Simulation summary

compound, symmetry, functional, result
Sr3AsN, "Pnma, no. 62", r2SCAN+rVV10, "b-axis hole mass mh,b 0.82 m_e; hole effective mass along the a axis 0.90 m_e; hole effective mass along c 1.1 m_e"
C8H7O9Tb, P-1, r2SCAN+rVV10, m* of holes at 3° from the normal to (100) 1.3 m_e; effective mass of holes at 7° to the b-axis 6.9 m_e; hole effective mass at 7° from the c* axis 37 m_e
C10H9Cl4N3Pt, "P21/m, no. 11", r2SCAN+rVV10, "b-axis hole mass mh,b 0.67 m_e; hole effective mass at 5° from [101] 2.8 m_e; hole effective mass at 4° from [10−1] 25 m_e"
MgK2I2Br2, "C2/m, no. 12", r2SCAN+rVV10, "hole effective mass at 2° from the c axis 0.56 m_e; b-axis hole mass mh,b 8.4 m_e; m* of holes at 2° from the normal to (100) 16 m_e"
C3H11N11O3, "P-1, no. 2", r2SCAN+rVV10, hole effective mass at 28° from [101] 2.1 m_e; hole effective mass at 10° from [1−1−1] 4.8 m_e; hole effective mass at 23° from [01−1] 9.5 m_e
barium cerium sulfide Ba2CeS4, "Pbam, no. 55", r2SCAN+rVV10, "b-axis hole mass mh,b 2.3 m_e; hole effective mass along c 2.9 m_e; hole effective mass along the a axis 4.8 m_e"
silver copper sulfide Ag3CuS2, "I41/a, no. 88", DFT (r2SCAN), hole effective mass in the ab plane 1.2 m_e; hole effective mass along c 1.4 m_e
PdCs2ICl3, "Amm2, no. 38", r2SCAN+rVV10, "hole effective mass along the a axis 1.3 m_e; hole effective mass along c 30 m_e; b-axis hole mass mh,b 41 m_e"
LiHSeO3, "P212121, no. 19", DFT (r2SCAN), "hole effective mass along the a axis 3.1 m_e; b-axis hole mass mh,b 4.8 m_e; hole effective mass along c 11 m_e"
PdRb2Br2Cl2, "Pmm2, no. 25", r2SCAN+rVV10, "hole effective mass along the a axis 2.6 m_e; hole effective mass along c 23 m_e; b-axis hole mass mh,b 36 m_e"
Ni2SeO3F2, "Pnma, no. 62", r2SCAN+U, "hole effective mass along the a axis 3.1 m_e; b-axis hole mass mh,b 8.6 m_e; hole effective mass along c 12 m_e"
KRbAs2S4, "C2, no. 5", r2SCAN+rVV10, "hole effective mass at 2° from the c axis 2.1 m_e; m* of holes at 2° from the normal to (100) 6.4 m_e; b-axis hole mass mh,b 11 m_e"
RhBa6As2I3, "C2/m, no. 12", r2SCAN+rVV10, "hole effective mass at 2 degrees from the crystallographic a direction 7.5 m_e; b-axis hole mass mh,b 8.7 m_e; hole effective mass at 2° from the c* axis 13 m_e"
C24H22N4O8S2, P-1, r2SCAN+rVV10, effective mass of holes at 5° to the b-axis 16 m_e
iron ruthenium bromide Fe2RuBr8, "C2/m, no. 12", r2SCAN+U+rVV10, "hole effective mass along c 1.9 m_e; b-axis hole mass mh,b 5.7 m_e"
CH4N3Rb, "Pnma, no. 62", r2SCAN+rVV10, "hole effective mass along the a axis 1.4 m_e; hole effective mass along c 2.7 m_e; b-axis hole mass mh,b 5.6 m_e"
Fr3Al2H9, P63/mmc, DFT (r2SCAN), hole effective mass in the ab plane 7.2 m_e; hole effective mass along c 8.6 m_e
Ag5IF4, "C2/m, no. 12", DFT (r2SCAN), "b-axis hole mass mh,b 0.33 m_e; hole effective mass at 16 degrees from the crystallographic a direction 4.0 m_e; hole effective mass at 16° from the c* axis 12 m_e"
rubidium titanium selenide Rb2TiSe3, "P-1, no. 2", r2SCAN+rVV10, hole effective mass at 15° from [11−1] 1.8 m_e; hole effective mass at 11° from [111] 6.2 m_e; hole effective mass at 17° from [1−10] 10 m_e
C14H18Cl2N2O2Pd, "P21/c, no. 14", r2SCAN+rVV10, "hole effective mass along the a axis 2.5 m_e; b-axis hole mass mh,b 13 m_e"
MnI2·2H2O, "C2/m, no. 12", r2SCAN+U+rVV10, hole effective mass at 18° from the c axis 0.59 m_e; m* of holes at 18° from the normal to (100) 1.5 m_e
TcH3C2O2Cl2, "P-1, no. 2", r2SCAN+rVV10, hole effective mass at 12° from [01−1] 3.9 m_e; hole effective mass at 5° from [011] 6.8 m_e; m* of holes at 5° from the normal to (100) 20 m_e
Sb6O15S2, "Ccc2, no. 37", DFT (r2SCAN), "hole effective mass along c 11 m_e; b-axis hole mass mh,b 21 m_e; hole effective mass along the a axis 30 m_e"
sodium vanadium bromide Na2V3Br8, "R-3m, no. 166", r2SCAN+U+rVV10, hole effective mass in the ab plane 14 m_e